Calculated properties

crystal, space group, system, theory, energy of formation [eV per atom], expt.
W18Si36C, "P-4m2, #115", non-spin-polarized, r2SCAN meta-GGA, -0.20, -
ZnGa2SnAs4, "I-42m, #121", -, r2SCAN+rVV10, -0.34, -
VI2Br, "C2/m, #12", -, r2SCAN+rVV10, -0.85, -
CaZn2, "Imma, #74", -, r2SCAN+rVV10, -0.31, "formation enthalpy -22.5 kcal/mol, or -0.325 eV/atom (298 K)"